DFT results

According to r2SCAN+rVV10, HfS2(0001) (P-3m1) grown on InGaSb2(112) (P-4m2) [zincblende (110)] has an ideal work of separation (W_sep) of 0.21 J/m², a d_min (film–substrate) of 3.44 Å and an interfacial dipole of 0.54 eV.

According to r2SCAN+rVV10, Au(111) deposited on YF3(001) (remark: this method failed a lab check: a work of adhesion's change between two substrates) has a separation work of 0.52 J/m², an interfacial work of adhesion (bounded above by 2γ of the metal) of 0.52 J/m² and a wetting angle θ of 125 °.

According to r2SCAN+rVV10, Nb3Ge(111) (Pm-3n) grown on MgI2(0001) (P-3m1) (remark: this method failed a lab check: work of separation) has an ideal work of separation (W_sep) of 0.67 J/m².

According to r2SCAN+rVV10, YTaO4(001) (P2/c) grown on Sr3V2O8(01-12) (R-3m) has an ideal work of separation (W_sep) of 1.14 J/m², a d_min (film–substrate) of 2.22 Å and an interfacial dipole of 1.11 eV.

According to r2SCAN+rVV10, P63/mmc Cd(0001) on Cmce Ga(100) has an ideal work of separation (W_sep) of 1.04 J/m², a d_min (film–substrate) of 2.81 Å and a work function of Cd minus that of Ga of -0.54 eV.

At the r2SCAN+rVV10 level, MgGeAs2(110) (I-42d) grown on La2Si2O7(001) (P21/c) shows an ideal work of separation (W_sep) of 0.98 J/m² and a d_min (film–substrate) of 1.93 Å.

At the r2SCAN+rVV10 level, MnO2(101) (P42/mnm) grown on NiTiO3(0001) (R-3) shows an ideal work of separation (W_sep) of 1.00 J/m², a d_min (film–substrate) of 1.86 Å and an interfacial dipole of 1.00 eV.

At the r2SCAN+rVV10 level, YIr2(100) (Fd-3m) grown on Pd7Se4(100) (P21212) shows an ideal work of separation (W_sep) of 3.49 J/m², a d_min (film–substrate) of 2.62 Å and a work function of YIr2 minus that of Pd7Se4 of -2.00 eV.

According to r2SCAN+rVV10, NaInS2(10-14) (R-3m) grown on GaAs(110) (F-43m) has an ideal work of separation (W_sep) of 0.50 J/m², a d_min (film–substrate) of 2.47 Å and an interfacial dipole of -0.98 eV.

According to r2SCAN+rVV10, YIr2(100) (Fd-3m) grown on ZnAl2Se4(100) (I-4) (remark: this method failed a lab check: work of separation) has an ideal work of separation (W_sep) of 2.02 J/m².

At the r2SCAN+rVV10 level, Al(111) deposited on PtSi(011) (remark: this method failed its lab check) shows a separation work of 1.95 J/m² and an interfacial work of adhesion (bounded above by 2γ of the metal) of 1.95 J/m².

At the r2SCAN+rVV10 level, Zr2Ni(211) (I4/mcm) grown on YSi2(11-20) (P6/mmm) shows an ideal work of separation (W_sep) of 3.32 J/m², a d_min (film–substrate) of 2.24 Å and a work function of Zr2Ni minus that of YSi2 of 0.31 eV.

According to r2SCAN+rVV10, Tm(0001) (P63/mmc) grown on SnS2(0001) (P-3m1) (remark: this method failed a lab check: work of separation) has an ideal work of separation (W_sep) of 4.42 J/m².

At the r2SCAN+rVV10 level, Fm-3m Pt(111) on R-3m KNdTe2(10-14) (remark: this method failed a lab check: work of separation) shows an ideal work of separation (W_sep) of 1.69 J/m².

At the r2SCAN+rVV10 level, Co2Si(001) (Pnma) grown on GaS(0001) (P63/mmc) (remark: this method failed a lab check: work of separation) shows an ideal work of separation (W_sep) of 0.62 J/m².

At the r2SCAN+rVV10 level, TeO2(101) (P41212) grown on CdO(100) (Fm-3m) shows an ideal work of separation (W_sep) of 0.76 J/m², a d_min (film–substrate) of 2.09 Å and an interfacial dipole of 0.57 eV.

According to r2SCAN+rVV10, Fd-3m SrPd2(111) on P4mm PbTiO3(100) (remark: this method failed a lab check: work of separation) has an ideal work of separation (W_sep) of 1.53 J/m².

According to r2SCAN+rVV10, ZrH2(112) (I4/mmm) grown on CdS(110) (F-43m) (remark: this method failed a lab check: work of separation) has an ideal work of separation (W_sep) of 1.45 J/m².

According to r2SCAN+rVV10, Fm-3m SrF2(111) on P21/m V2O5(001) has an ideal work of separation (W_sep) of 0.22 J/m², a d_min (film–substrate) of 2.71 Å and an interfacial dipole of 0.27 eV.

At the r2SCAN+rVV10 level, CuAu(101) deposited on YOF(0001) (remark: this method failed a lab check: a work of adhesion's change between two substrates) shows a separation work of 0.47 J/m², an interfacial work of adhesion (bounded above by 2γ of the metal) of 0.47 J/m² and a wetting angle θ of 132 °.

According to r2SCAN+rVV10, TaB2(10-11) (P6/mmm) grown on PdCoO2(01-12) (R-3m) has an ideal work of separation (W_sep) of 2.14 J/m², a d_min (film–substrate) of 1.48 Å and a work function of TaB2 minus that of PdCoO2 of -0.58 eV.

According to r2SCAN+rVV10, Pb(001) deposited on Ti2N(111) has a separation work of 1.49 J/m², an interfacial work of adhesion (bounded above by 2γ of the metal) of 0.93 J/m², a wetting angle θ of 0 ° and an interface distance d_int of 2.45 Å.

At the r2SCAN+rVV10 level, ZnSe(110) (F-43m) grown on Ga7Te10(01-12) (R32) shows an ideal work of separation (W_sep) of 0.31 J/m², a d_min (film–substrate) of 2.49 Å and an interfacial dipole of -0.25 eV.

At the r2SCAN+rVV10 level, InSe(0001) (P63/mmc) grown on SnS2(0001) (P-3m1) shows an ideal work of separation (W_sep) of 0.20 J/m², a d_min (film–substrate) of 3.49 Å and an interfacial dipole of 0.00 eV.

According to r2SCAN+rVV10, TiAl(101) deposited on baddeleyite-type ZrO2(111) (remark: this method failed a lab check: a work of adhesion's change between two substrates) has a separation work of 1.69 J/m², an interfacial work of adhesion (bounded above by 2γ of the metal) of 1.69 J/m² and a wetting angle θ of 100 °.

At the r2SCAN+rVV10 level, Cs2PtC2(10-10) (P-3m1) grown on Al5C3N(0001) (P63/mmc) shows an ideal work of separation (W_sep) of 0.22 J/m², a d_min (film–substrate) of 3.62 Å and an interfacial dipole of -0.79 eV.

According to r2SCAN+rVV10, LaAlO3(110) (Pm-3m) grown on RbSmO2(10-14) (R-3m) has an ideal work of separation (W_sep) of 0.92 J/m², a d_min (film–substrate) of 2.34 Å and an interfacial dipole of 2.03 eV.

At the r2SCAN+rVV10 level, BaAu2O4(110) (I41/a) grown on AlAs(110) (F-43m) shows an ideal work of separation (W_sep) of 2.54 J/m², a d_min (film–substrate) of 1.72 Å and an interfacial dipole of 0.11 eV.

At the r2SCAN+rVV10 level, Ga2O3(100) (C2/m) grown on CuI(100) (F-43m) shows an ideal work of separation (W_sep) of 0.37 J/m², a d_min (film–substrate) of 2.07 Å and an interfacial dipole of -0.91 eV.

According to r2SCAN+rVV10, AgScSe2(10-14) (P-3m1) grown on AgLaOS(103) (P4/nmm) has an ideal work of separation (W_sep) of 1.32 J/m², a d_min (film–substrate) of 1.96 Å and an interfacial dipole of 1.12 eV.

At the r2SCAN+rVV10 level, Fd-3m MgAl2O4(111) on Pnma SrCO3(001) shows an ideal work of separation (W_sep) of 2.07 J/m², a d_min (film–substrate) of 1.80 Å and an interfacial dipole of 0.97 eV.

According to r2SCAN+rVV10, Ta(110) deposited on NaF(001) (remark: this method failed a lab check: a work of adhesion's change between two substrates) has a separation work of 0.42 J/m², an interfacial work of adhesion (bounded above by 2γ of the metal) of 0.42 J/m² and a wetting angle θ of 148 °.